Calculated properties

* a-In-Ga-O (cation ratio In:Ga = 1:5), Ga atom (neighbours O at 1.81, 1.85, 1.85 and 1.87 Å; nearest metal Ga at 3.03 Å; 4.96 Å from the defect) at an O vacancy holding one H (charge 0; as H on metal; the missing O was bonded to 1 In and 3 Ga; nearest metals Ga at 1.9 Å, Ga at 2.1 Å, In at 2.3 Å, Ga at 2.3 Å and In at 3.5 Å): HSE06 on r2SCAN geometries (remark: not checked against measurements; a learned potential made the glass; it may ionize in a larger cell; this method's Ga and In couplings were 30 to 70% too small in two measured radicals; the isotropic part lacks core polarization; this form is never the stable one in HSE06) isotropic average Tr(A)/3 of the ⁶⁹Ga hyperfine tensor 119 MHz, ⁶⁹Ga principal HFCC (smallest in magnitude) 114 MHz, principal ⁶⁹Ga HFCC (middle in magnitude) 114 MHz, gallium-69 principal hyperfine parameter A of largest magnitude 128 MHz